{"compound": "75R-SiC", "space_group": "R3m, #160", "method": "HSE06", "calculated least direct gap [eV]": 4.09, "calculated band gap with spin-orbit coupling [eV]": 2.86, "experimental value": "SiC (3C, F-43m): smallest direct gap = 6.0 eV (298 K); SiC (6H): band gap = 3.02 eV (at low temperature)"}
{"compound": "Mg2Ga2SeS4", "space_group": "P-3m1", "method": "r²SCAN+rVV10 shifted to the HSE06 gap", "refractive index at 589 nm (across c)": 2.43, "refractive index at 589 nm (along c)": 2.59}
{"compound": "Ba4Y3F17", "space_group": "P1", "method": "r2SCAN", "energy of formation [eV/atom]": -4.38}
{"compound": "BiSr6Sb2I3", "space_group": "C2/m, #12", "method": "r²SCAN+rVV10", "calculated band gap [eV]": 1.34}
{"compound": "Ru2MnHf", "space_group": "Fm-3m, #225", "method": "r2SCAN", "states at the Fermi level [per eV per atom]": 0.64}
{"compound": "TaHfMn2O8", "space_group": "Cmmm, #65", "method": "r²SCAN+U", "shear modulus [GPa]": 98.9, "Young's modulus [GPa]": 255, "Poisson ratio": 0.29, "density [g/cm³]": 7.49, "hydrostatic bulk modulus [GPa]": 197, "universal anisotropy index": 1.8}
{"compound": "RuSr2BaO6", "space_group": "P21/c, #14", "method": "r2SCAN", "plasma frequency [eV]": 0.36, "rms Fermi velocity [×10⁵ m/s]": 0.55, "resistivity times mean free path [×10⁻¹⁶ Ω m²]": 226, "lowest plasma frequency [eV]": 0.35, "highest plasma frequency [eV]": 0.38, "resistivity times mean free path along best axis [×10⁻¹⁶ Ω m²]": 209}
{"compound": "Bi2K2CsBr9", "space_group": "P321, #150", "method": "r²SCAN shifted to the HSE06 gap + spin-orbit coupling", "refractive index at long wavelengths": 2.12, "electronic permittivity": 4.47, "refractive index at 589 nm": 2.39, "birefringence at long wavelengths": 0.026, "birefringence at 589 nm": 0.052, "onset of direct absorption at 1 per μm [eV]": 2.35}